First-principles data

We ran r2SCAN+rVV10 on the ligand transfer F* + Ga(NMe2)3 → NMe2* + GaF(NMe2)2, which hands NMe2 to a top Zr atom (originally bonded to 6 F) on β-ZrF4(100) (1.54 nm² cell) and found that its length of the new N-Zr bond in the product is 1.97 Å.